First-principles data

Cu3Li (100) [#139], film thickness 7.3 Å by DFT (PBE) -> vacuum work function 3.79 eV
ordered InSe0.5S0.5 [#160], nanosheet, 4 monolayers by DFT-LDA (remark: doubtful) -> ionization energy 6.08 eV
ordered Hf0.75Zr0.25N (100) [#44], film thickness 7.8 Å by DFT (PBE) -> density of states N(E) averaged over approximately EF ± 0.2 eV 0.562 states/eV per atom
AlPdZn (110) [#216], film thickness 10.4 Å by MACE-MPA-0 (machine-learned potential) -> surface formation energy 0.88 J m⁻²